First-principles data

Crystal, Symmetry, Method, Calculated band gap [eV]
vanadium tetrafluoride (VF₄), No. 139, r2SCAN+U+rVV10, 1.9
VTeF, No. 131, r2SCAN+rVV10, 0.0